{"compound": "B2S2O9", "space_group": "C2", "method": "r2SCAN, of the electrons alone, at long wavelengths", "birefringence Δn": 0.037, "refractive index (RI)": 1.610}
{"compound": "rhombohedral CaZrN2", "space_group": "R-3m", "method": "r2SCAN", "calculated minimum direct band gap [eV]": 1.48}